compound  symmetry  case  functional  remark  result
parallel-plate capacitor of wurtzite-type AlN(0001) with both Al(111) plates grounded  -  12 cation planes thick, fcc Al strained to fit the film, abrupt single-domain model  r2SCAN+rVV10  not checked against measurements  mean out-of-plane polar cation–anion off-centring in the bulk material 0.59 Å
amorphous In-Ga-Zn oxide (In:Ga:Zn = 4:2:3)  -  O atom (neighbours Ga at 1.87 Å (which has 4 O), Ga at 1.88 Å (2 O), Zn at 1.98 Å (4 O); 2.81 Å from the defect) at an O vacancy with one H 2.8 Å away (charge 0; as H on metal; the missing O was bonded to 2 In and 1 Ga; the metals nearest to the vacant site are Ga at 1.8 Å, Ga at 2.3 Å, In at 2.4 Å, Zn at 2.5 Å and In at 2.9 Å)  r2SCAN  a learned potential made the glass; it may ionize in a larger cell; this form is never the stable one in HSE06  s-projected atomic spin population (PAW sphere) 0.006 electrons; p-orbital spin population in the atom's PAW sphere 0.042 electrons
(101) face of α-cristobalite (SiO2) bearing 4.9 single silanols (≡Si–OH) per square nanometre  -  reaction O-ZrI3* + H2O → O-ZrI2(OH)* + HI (co-reactant's ligand exchange; following O-H* + ZrI4 → O-ZrI3* + HI; the grafted Zr is bonded to one O and one OH of the surface), 1.63 nm² cell  HSE06-D3(BJ)//r2SCAN+rVV10 with a ωB97M-V cluster correction  r2SCAN+rVV10 missed its lab check on barriers  activation energy from the adsorbed state 1.37 eV; energy of the activated complex with the isolated reactants taken as zero 0.31 eV; transition-state energy relative to the adsorbed products 0.65 eV; overall barrier height including desorption, max(Ej − Ei) over all states i and later states j 1.37 eV
elementary step CH3CH2I* ⟶ C2H5* + I* on a Ru(0001) surface precovered with 2,4-dimethylpentadienyl (C7H11) at 1.3 nm⁻²  -  1.59 nm² cell, dmpd: 2,4-dimethylpentadienyl  rev-vdW-DF2  this method missed its lab check on clean surfaces' barriers; the clean surface's cell may differ in width; further bonds break past the saddle  difference in gas-referenced transition-state energy between the covered and clean surfaces (covered − clean) 0.22 eV
4-layer GaS in the AbbA-BaaB-AbbA-BaaB stacking order  -  sites lettered from the bottom, anions in capitals  LDA  not checked against measurements  valence-band maximum (VBM) vs. vacuum above the slab -5.833 eV; E_CBM − E_vac (top side) -4.218 eV
the reaction Al(N(CH3)2)3* → Al(N(CH3)2)2* + N(CH3)2* on Al/Sc-terminated Al3Sc(111) precovered with 6.9 Cl per nm²  -  2.03 nm² cell  r2SCAN+rVV10//rev-vdW-DF2  the same calculation in rev-vdW-DF2 missed its lab check on clean surfaces' barriers  energy of the activated complex relative to the reactant in the gas phase -0.87 eV; difference in gas-referenced transition-state energy between the covered and clean surfaces (covered − clean) 0.75 eV
Ga-Zn-O in the amorphous phase (Ga:Zn at. ratio 1:5)  -  O atom (bonded to 4 Zn; 3.59 Å from the defect) (the higher in coupling of 2 such) at interstitial H (charge -1; as a hydroxyl; nearest metals Zn at 2.3 Å, Zn at 2.5 Å, Zn at 2.8 Å, Zn at 3.0 Å and Zn at 3.4 Å)  LAK on r2SCAN geometries  such values missed their lab check; a learned potential made the glass; metals trap two of the electrons, and in HSE06 such forms are almost never as stable as charge +1; includes a lasting rearrangement of the glass  ¹⁷O C_Q 2.28 MHz
binding of C4H13N3 to [Fe(H2O)6]³⁺ in water to give [Fe(C4H14N3)(OH)(H2O)3]³⁺ and 2 H2O  -  ligand, in any protonation state: diethylenetriamine  PBE0-D3(BJ)/SMD//B3LYP-D4 with no outer waters  the same calculation in ωB97M-V/SMD missed its lab check; the method's mean absolute error on like measurements is 10.0 log units  common logarithm of the equilibrium binding constant at 25 °C 29.7
Al3 Hf1  I4/mmm, No. 139  free-standing 1.88 nm thick (112) film, D022 structure, 8 atomic layers  RPBE on rescaled r2SCAN geometries  this method missed its lab check on elements' work functions  WF 3.88 eV
Sr:HfO2 in the antipolar Pbca phase, 6.25 cation% Sr, with compensating V_O on 3.12% of O sites  -  clamped to the polar phase's (001) plane at 0% biaxial strain, in its own lowest orientation, one quasi-random Hf30Sr2O62 cell  r2SCAN+rVV10  not checked against measurements  theoretical band gap (counting any defect levels) 4.6 eV
amorphous-phase InGaZnO4  -  reaction Ga-O + NH3 → Ga-NH2 + H-O of one molecule with one Ga-O bond, at one 1.91 Å bond picked for a low transition state, with the attacked Ga bonded to 5 O, and the leaving O to 2 Ga and 1 In at angles of 104° and 105° to the bond  r2SCAN+rVV10  not checked against measurements; a learned potential made the glass; other bonds change too; the search is unsure in glasses with a metal  encounter complex energy relative to the infinitely separated molecule and glass -0.87 eV
adsorbate-free Cu(110) surface  -  ordered monolayer of the thiol C4H10S (R-SH → RS* + ½ H2, R = butyl), 5.58 molecules per nm², 1 per cell  rev-vdW-DF2  without the metal adatoms that real thiolates bind  number of gauche defects in the tails 0 per cell; average number of bonds between adsorbate and surface, Nb 2 per molecule; average S(molecule)–Cu(surface) bond distance 2.24 Å
beta-gallium oxide  C2/m, No. 12  N-Fe pair (NO–FeGa), charge +1, spin 5/2, on the Ga site with 6 O at a mean 2.00 Å and the O site with 3 Ga at a mean 1.87 Å, about Cs symmetry, nucleus: N with 1 O at 1.51 Å, 2 Ga at 1.96 Å and 1 Fe at 2.09 Å, part of the defect, 2.09 Å from the atom with the most spin  HSE06  -  p-orbital spin population in the atom's PAW sphere 0.066 electrons
pristine surface of amorphous HfO2  -  C atom (in C2H3O2; bonded to 2 O and C) of reacted acetic acid (split into C2H3O2 (on Hf) and H (on O)), coverage 0.84 per nm²  HSE06 ΔSCF on r2SCAN+rVV10 geometries  not checked against measurements; one small patch, and a learned potential made the glass; other products may be lower; less sure, as electrons probably drifted into a level that the hole pulls down  C 1s CLS vs. the C site with 2 O and one C as bonded neighbors in gas-phase AcOH -1.29 eV
P vacancy near the interface of Al2O3 on InP(001) with In surface termination  -  2.0 Å into the InP from interface 1, the upper cation-terminated (001) face of InP against Al2O3, at a site bonded to 4 In  HSE06  one site in one model; includes a wider rearrangement of the stack; not converged with the cell's size; a charge may be bound only by the small cell; this method missed its lab check  U_eff (q = 0) 0.06 eV
gaseous Mo(CO)5(PMe3)⁻  -  doublet, in loosely held pieces, anion of: pentacarbonyl(trimethylphosphine)molybdenum  ωB97X-D3(BJ)  -  zero-point energy 4.198 eV
3C-SiC  F-43m  Co on Si's site, 3C polytype, charge 0, spin 1/2, about Cs symmetry, nucleus: C with 3 Si at 1.86 to 1.90 Å and 1 Co at 1.93 Å, 1.93 Å from the atom with the most spin  PBEsol on HSE06 geometries  another electronic state than HSE06's  A_iso(¹³C) -2.41 MHz; ¹³C anisotropic hyperfine parameter b (A∥ = a + 2b) -2.30 MHz; Voronoi atomic spin population ρ 0.027 electrons
near-interfacial aluminum vacancy in the Al2O3/Al0.25Ga0.75N(0001) system  -  0.8 Å into the Al0.25Ga0.75N from interface 1, the Ga face, (0001), of Al0.25Ga0.75N against Al2O3, at a site bonded to 3 N + 1 O  HSE06  one site in one model; the defect moves or rebonds away from this site; includes a wider rearrangement of the stack; not converged with the cell's size; this method missed its lab check  U_eff (q = +3) 1.18 eV; U_eff (q = +2) 0.26 eV
trinickel silicide (Ni3Si)  Pm-3m, No. 221  L12 structure  r2SCAN  -  q_Bader(Ni) on the Ni site with 8 Ni and 4 Si nearest neighbours -0.17 e; QTAIM atomic charge of Si surrounded by 12 Ni 0.51 e
bilayer of GaSe-type GaInSe2 (Se-In-Ga-Se from the bottom) on SnSe2 in AbC BaaB stacking  -  sites lettered from the bottom, anions in capitals, strained to a common lattice  rev-vdW-DF2 with spin-orbit coupling  not checked against measurements  valence band edge vs. the vacuum level above the top surface (at 0.25 of the way along Γ→K) -5.798 eV; layer-projected weight of the valence band maximum (VBM) on layer 1 from the bottom 26 %; layer-projected weight of the valence band maximum (VBM) on layer 2 from the bottom 74 %; M-valley conduction band edge Ec relative to the vacuum level on the upper side -5.291 eV; layer-projected weight of the conduction band minimum (CBM) on layer 1 from the bottom 97 %; layer-projected weight of the conduction band minimum (CBM) on layer 2 from the bottom 3 %
In-Zn-O in the amorphous phase (In:Zn at. ratio 1:1)  -  O atom (bonded to 3 In and 1 Zn at 1.99 to 2.20 Å), defect-free, quenched sample 5  r2SCAN with semicore states  such values missed their lab check; a learned potential made the glass; the sign means little, as η is near 1  ¹⁷O C_Q 1.45 MHz
cubic indium oxide  -  W-Ga pair (WIn–GaIn), charge +3, on the In site with 6 O at 2.13 to 2.23 Å, atom: W with 6 O at 1.85 to 2.11 Å, part of the defect  HSE06 ΔSCF on r2SCAN geometries  such values missed their lab check, which had only other elements  W 4f XPS chemical shift vs. W on the In site (q = +3) -0.12 eV
an O vacancy with added 2 H near the interface of amorphous HfO2 on amorphous SiO2 (model 2)  -  0.3 Å into the amorphous HfO2 from interface 1  r2SCAN  one site in one model; a lower structure may be missing; the passivant doesn't stay bonded at the defect; includes a wider rearrangement of the stack; an unsure charge correction; not checked against measurements  Eb (positive = bound) vs. 2 isolated interstitial H atoms 3.9 Å into a-SiO2, EF at the VBM of a-HfO2 -0.16 eV
third intermediate in the aqueous cleavage of the Si-Si bond of SiHF2-SiH3 (a cluster model of silicon) by NH2O⁻  -  3 further explicit waters, etchant at 1 mol/L, associative path; at this point: adduct  ωB97M-V/SMD//B3LYP-D4  -  Si-Si WBO (bond to leaving group) 0.78; IAO partial charge of the central Si 1.37 e; leaving Si atom charge (IAO) 0.19 e